Simulation summary

| Formula | Space group | System | Functional | Remark | Result |
|---|---|---|---|---|---|
| Fe₃Mn | No. 223 | - | SevenNet-l3i5 (machine-learned potential) | - | Hill shear modulus 101.4 GPa; aggregate Young's modulus Y (VRH) 261.2 GPa; C11 415.9 GPa; C12 99.93 GPa; C44 74.81 GPa; max. Γ phonon freq. (computed cell) 277.8 cm-1 |
| GeNbPd | No. 186 | - | LDA | - | average volume per atom 15 Å³/atom |
| CdLa3O | Pm-3m | - | WC | - | lowest optical phonon frequency at Γ (imaginary shown as negative) 71.37 cm-1 |
| AsIZn | No. 63 | - | HSE06+D3(BJ) | - | ΔE_f -0.5 eV atom⁻¹ |
| Li₃Te₂ | No. 164 | - | r²SCAN | - | out-of-plane (c-axis) ρλ product 10.86 10⁻¹⁶ Ω m² |
| In₂S₂Te | No. 71 | at the lattice parameters of Lu₂S₂Te | WC | - | average DOS within approximately ±0.2 eV of the Fermi level 0.272 states/eV per atom |
| NiTi | No. 51 | at the lattice parameters of TiPd | HSE | - | average DOS within approximately ±0.2 eV of the Fermi level 0.724 states/eV per atom; mean carrier speed at the Fermi energy 2.793 10⁵ m/s |
| CoMn₂Sn₃ | No. 65 | - | SevenNet-0 (machine-learned potential) | - | ΔE_f 0.0 eV atom⁻¹ |
| ZrSHCl | R3m | +2.4% uniaxial strain along [1-100] | r2SCAN+D3(BJ) | - | average volume per atom 17 Å³/atom |
| ordered Cd₀.₈Zn₀.₂S₀.₈Se₀.₂ | No. 160 | biaxially strained by +2.4% in the (0001) plane | HSE | - | calculated band gap 2.0 eV |
| LaLuH4 | P4/nmm | 2 + 2 superlattice | r²SCAN | - | theoretical density 6.989 g/cm³; average nearest-neighbor distance 2.269 Å; a 3.710 Å; lattice parameter c 10.97 Å; mean bond length at the La site for 8-fold coordination 2.413 Å; mean bond length at the Lu site for 8-fold coordination 2.209 Å |
| GeNi₂PY | No. 107 | - | PBEsol+DMFT | - | maximum long-time d-shell magnetic moment in the paramagnetic phase 0.050 μ_B; largest equal-time local magnetic moment of any d shell 0.973 μ_B; QP mass enhancement 1.163 |
| CaGaN | No. 129 | - | HSE | doubtful: it includes the strain energy of another functional's geometry | ΔE_f -0.7 eV atom⁻¹ |
| Ag₃Sb | No. 59 | - | GGA-PBEsol | - | average DOS within approximately ±0.4 eV of the Fermi level 0.243 states/eV per atom |
| KLaO₆Zr₂ | No. 44 | - | r²SCAN | - | average electron effective mass 1.02 m₀ |
| ordered Si₀.₅Ge₀.₅ | No. 160 | - | HSE | - | calculated direct band gap 1.475 eV |